DFT results

formula  symmetry  case  theory  remark  result
Sc8InGaAl2N12  P-1  -  LDA  doubtful  electron band mass 0.39 m_0
WZ aluminium arsenide  -  neutral As-site vacancy, 48 atoms per supercell  PBE0  -  computed ε(lowest unoccupied) − ε(highest occupied) 1.325 eV; total magnetic moment per cell 1 μ_B; maximum atom-resolved spin moment 0.128 μ_B
zinc monoselenide (ZnSe)  -  thin (110)-oriented layer, roughly 8 Å in thickness, outermost Se sites occupied by O  revTPSS  -  E_vac − E_CBM 4.69 eV
Ba₇Ga₄As₉  Pmmn  neutral As-site vacancy (site 5 of 5), 40-atom supercell, referenced to the pure elements  AM05  doubtful: it includes the strain energy of another functional's geometry  formation energy E_f 1.92 eV